TiVFeCo (110) (F-43m, No. 216), 8.2 Å thick
functional: DFT-r2SCAN
remark: doubtful
net magnetization: 0.11 μB/atom

CrPO5 (P4/n, No. 85), two-dimensional crystal, layer number N = 1
functional: PBEsol+U+SOC
net magnetization: 0.14 μB/atom

WCoPt2 (100) (I4/mmm, No. 139), 5.7 Å thick
functional: HSE03
net magnetization: 0.48 μB/atom

Zr5Fe4Rh (P4/mmm), (110) surface, 8.9 Å film
functional: DFT-r2SCAN
net magnetization: 0.40 μB/atom